{"compound": "Ca3Mn2O5", "space_group": "Immm", "method": "rigid-ion Morse (force field)", "remark": "doubtful: it relaxed to a cell whose proportions differ from the given one's by over 8%; without LO-TO splitting", "top zone-centre optical mode [cm-1]": 653}